Computed values

Task: estimate the isotropic Eliashberg theory in PBEsol result for TlIn2Bi2 (P-3m1).
Answer: Tc (isotropic Migdal–Eliashberg) 1.3 K

Q: What does isotropic Eliashberg theory in PBEsol give for BaAlSi (P63/mmc)?
A: The Tc (isotropic Migdal–Eliashberg) is 2.1 K.

Q: What does isotropic Eliashberg theory in PBEsol give for Ti2TaGe (P4/mmm)?
A: The Tc (isotropic Migdal–Eliashberg) is 0.8 K.

Task: estimate the isotropic Eliashberg theory in PBEsol result for Ba3Ag2 intermetallic (I4/mmm, No. 139).
Answer: Tc (isotropic Migdal–Eliashberg) 0.6 K

Q: What does isotropic Eliashberg theory in PBEsol give for the platinum silver aluminum oxide PtAg4AlO2 (P-3m1, No. 164)?
A: The Tc (isotropic Migdal–Eliashberg) is 0.0 K.

Task: estimate the isotropic Eliashberg theory in PBEsol result for ThSc3PbBi3 intermetallic (R3m, No. 160).
Answer: Tc (isotropic Migdal–Eliashberg) 0.0 K

Q: What does isotropic Eliashberg theory in PBEsol give for YZn5 intermetallic (P6/mmm, No. 191)?
A: The Tc (isotropic Migdal–Eliashberg) is 0.3 K.

Q: What does isotropic Eliashberg theory in PBEsol give for ZrBeZn intermetallic (P63mc, No. 186)?
A: The Tc (isotropic Migdal–Eliashberg) is 0.0 K.

Q: What does isotropic Eliashberg theory in PBEsol give for the scandium aluminum boride ScAlB4 (P6/mmm, No. 191)?
A: The Tc (isotropic Migdal–Eliashberg) is 0.0 K.

Task: estimate the isotropic Eliashberg theory in r2SCAN result for LiSn2Se3 (Immm).
Answer: Tc (isotropic Migdal–Eliashberg) 10.5 K

Q: What does isotropic Eliashberg theory in r2SCAN give for Ir3Te5Se (P31m, No. 157)?
A: The Tc (isotropic Migdal–Eliashberg) is 6.5 K.

Experiment gives PdBi2 (phase not stated) a superconducting temperature of 1.7 K (half of normal resistance lost).
Task: estimate the isotropic Eliashberg theory in PBEsol result for PdBi2 intermetallic (Fm-3m, No. 225).
Answer: Tc (isotropic Migdal–Eliashberg) 0.0 K

Q: What does isotropic Eliashberg theory in PBEsol give for Hf3Zr3ReBi2 (P-62m)?
A: The Tc (isotropic Migdal–Eliashberg) is 9.8 K.

Task: estimate the isotropic Eliashberg theory in PBEsol result for the calcium palladium aluminum silicide CaPdAlSi (Cmcm, No. 63).
Answer: Tc (isotropic Migdal–Eliashberg) 0.7 K

Task: estimate the isotropic Eliashberg theory in PBEsol result for LaAg3Al2 intermetallic (P6/mmm, No. 191).
Answer: Tc (isotropic Migdal–Eliashberg) 1.6 K

Task: estimate the isotropic Eliashberg theory in PBEsol result for Ba2CdBi (Fm-3m).
Answer: Tc (isotropic Migdal–Eliashberg) 3.0 K

Q: What does isotropic Eliashberg theory in PBEsol give for PdAu2 intermetallic (Cmcm, No. 63)?
A: The Tc (isotropic Migdal–Eliashberg) is 0.0 K.

Q: What does isotropic Eliashberg theory in PBEsol give for Li2PdP (F-43m)?
A: The Tc (isotropic Migdal–Eliashberg) is 4.5 K.

Q: What does isotropic Eliashberg theory in PBEsol give for LaNiHg2 intermetallic (Cmcm, No. 63)?
A: The Tc (isotropic Migdal–Eliashberg) is 0.0 K.

Task: estimate the isotropic Eliashberg theory in PBEsol result for Zr4IrCu intermetallic (I422, No. 97).
Answer: Tc (isotropic Migdal–Eliashberg) 5.8 K

Task: estimate the isotropic Eliashberg theory in r2SCAN result for the sodium lead sulfide NaPb7S8 (P4/mmm, No. 123).
Answer: Tc (isotropic Migdal–Eliashberg) 2.2 K

Task: estimate the isotropic Eliashberg theory in PBEsol result for HfTaMo (Imma).
Answer: Tc (isotropic Migdal–Eliashberg) 0.4 K

Q: What does isotropic Eliashberg theory in PBEsol give for Ca2GaSn intermetallic (Amm2, No. 38)?
A: The Tc (isotropic Migdal–Eliashberg) is 0.0 K.

Task: estimate the isotropic Eliashberg theory in PBEsol result for LiYCu2P2 (P-3m1).
Answer: Tc (isotropic Migdal–Eliashberg) 0.0 K